We ran TPSS on ordered W0.375Mo0.625N in P-6m2 (under 10 GPa) and found that its density of states within about 0.4 eV of the Fermi energy is 0.370 states/eV per atom.
When La3Ta2N3O4 in I-4m2 is calculated with DFT-PBE, the density of states within about 0.4 eV of the Fermi energy is 0.259 states/eV per atom.
When ordered ReS1.25Se0.75 in P3m1 is calculated with DFT (r2SCAN), the density of states within about 0.4 eV of the Fermi energy is 0.734 states/eV per atom.
We ran r2SCAN+rVV10 on VSn3S8 in P2/m (+1.5% uniaxial strain along [100]) and found that its density of states within about 0.4 eV of the Fermi energy is 0.288 states/eV per atom, its spin polarization P close to the Fermi level is 63.62 % and its largest atomic spin magnetic moment is 1.167 μB.
We ran DFT-PBE on ScHfCo2 in Fm-3m and found that its density of states within about 0.4 eV of the Fermi energy is 0.534 states/eV per atom, its spin polarization P close to the Fermi level is 25.68 % and its largest atomic spin magnetic moment is 0.837 μB.
When Fe2Ga in Cmmm is calculated with revPBE, the density of states within about 0.4 eV of the Fermi energy is 0.803 states/eV per atom and the largest atomic spin magnetic moment is 1.954 μB.
When Tl2Pb2CuO6 in I4/mmm (same cell size and shape as Tl2Ba2CuO6) is calculated with DFT-PBEsol, the density of states within about 0.4 eV of the Fermi energy is 0.091 states/eV per atom.
When thiospinel CoNi2S4 in Fd-3m (-2% biaxial strain in the (100) plane) is calculated with DFT (LDA), the density of states within about 0.4 eV of the Fermi energy is 0.552 states/eV per atom, the elastic strain energy is 8.029 meV atom⁻¹ and the half-trace of the in-plane stress tensor (compression negative) is -4.838 GPa.
We ran DFT (r2SCAN) on ordered W0.25Mo0.75N in P-1 and found that its density of states within about 0.4 eV of the Fermi energy is 0.413 states/eV per atom.
We ran DFT (r2SCAN) on CoAl in P6_3/mmc (ferromagnetic) and found that its density of states within about 0.4 eV of the Fermi energy is 0.662 states/eV per atom, its spin polarization P close to the Fermi level is -54.33 % and its largest atomic spin magnetic moment is 0.970 μB.
We ran DFT-PBEsol on ordered Ga0.125Al0.875As in C2/m ([100] axis strained uniaxially by -1.5%) and found that its density of states within about 0.4 eV of the Fermi energy is 0.229 states/eV per atom, its elastic strain energy is 1.814 meV atom⁻¹ and its applied uniaxial stress (σ > 0 for tension) is -2.184 GPa.
When MoCoSi in Amm2 ([001] axis strained uniaxially by +0.5%) is calculated with WC, the density of states within about 0.4 eV of the Fermi energy is 0.681 states/eV per atom.
When Pd2Ni3 in Immm (spins ferromagnetic) is calculated with WC, the density of states within about 0.4 eV of the Fermi energy is 1.531 states/eV per atom, the spin polarization P close to the Fermi level is -62.15 % and the largest atomic spin magnetic moment is 0.795 μB.
When FePtNi6 in Cmcm (-0.75% biaxial strain in the (010) plane) is calculated with DFT-PBEsol, the density of states within about 0.4 eV of the Fermi energy is 1.164 states/eV per atom, the spin polarization P close to the Fermi level is -51.41 %, the largest atomic spin magnetic moment is 2.848 μB, the elastic strain energy is 1.637 meV atom⁻¹ and the half-trace of the in-plane stress tensor (compression negative) is -3.241 GPa.
We ran DFT (LDA) on ordered PtS0.5Se1.5 in P-1 and found that its density of states within about 0.4 eV of the Fermi energy is 0.239 states/eV per atom.
When InLiO in P-42m is calculated with AM05, the density of states within about 0.4 eV of the Fermi energy is 0.304 states/eV per atom.